Benchmark for Ho7PtI12 (R-3)

Density: calculated: r2SCAN+rVV10 6.68 g/cm³ | lab: 6.452 g/cm³ (single crystal, 293 K, X-ray density, single-crystal X-ray diffraction)